monoclinic IrNiAg3Pt2 in Cm, monoclinic
functional: HSE12
density of states within about 0.2 eV of the Fermi energy: 0.272 states/eV per atom
spin polarization around the Fermi energy: -18.92 %
maximum local spin moment: 1.212 μB

hexagonal MoNi7 in P-6m2, hexagonal, (0001)-plane biaxial strain: -1%
functional: r²SCAN
density of states within about 0.2 eV of the Fermi energy: 1.086 states/eV per atom
strain energy E_s: 3.281 meV/atom
average in-plane stress (tensile positive): -4.833 GPa

rhombohedral Lu4Co2NiZn in R-3m, rhombohedral
functional: HSE03
density of states within about 0.2 eV of the Fermi energy: 0.600 states/eV per atom

tetragonal Hf5Os4Co in P4/mmm, tetragonal, (001)-plane biaxial strain: -3%
functional: PBEsol+SOC
density of states within about 0.2 eV of the Fermi energy: 0.404 states/eV per atom
maximum local spin moment: 0.876 μB
maximum absolute m_orb over all atomic sites: 0.060 μB

orthorhombic TiNiCu4Al2 in Pmmm, orthorhombic, +2% (010) biaxial strain, out-of-plane dimension fixed
functional: r²SCAN+rVV10
density of states within about 0.2 eV of the Fermi energy: 0.566 states/eV per atom

Ca2Rh3Zn in R-3m
functional: WC
density of states within about 0.2 eV of the Fermi energy: 0.900 states/eV per atom

monoclinic Cu2Ni3Sn2 in C2/m, monoclinic, under 3 GPa
functional: TM
density of states within about 0.2 eV of the Fermi energy: 0.583 states/eV per atom

tetragonal Ru3Ni2Cu in P4mm, tetragonal, in the Co3Ni2Cu lattice
functional: BEEF-vdW
density of states within about 0.2 eV of the Fermi energy: 1.136 states/eV per atom

SnCu2SbBi2 in Cm, on the lattice of SnAu2SbBi2
functional: BEEF-vdW
density of states within about 0.2 eV of the Fermi energy: 0.431 states/eV per atom

monoclinic Ru7Ni in P2/m, monoclinic, in the Fe7Ni lattice
functional: HSE12s
density of states within about 0.2 eV of the Fermi energy: 0.776 states/eV per atom

orthorhombic Ni3Cd in Pmm2, orthorhombic, in the Ni3Ag lattice
functional: HSEsol
density of states within about 0.2 eV of the Fermi energy: 0.295 states/eV per atom
spin polarization around the Fermi energy: -18.37 %
maximum local spin moment: 0.909 μB

tetragonal TiNiFe2Ir2Al2 in P-4m2, tetragonal
functional: WC
remark: not the ground state
density of states within about 0.2 eV of the Fermi energy: 0.886 states/eV per atom
spin polarization around the Fermi energy: -41.21 %
maximum local spin moment: 1.188 μB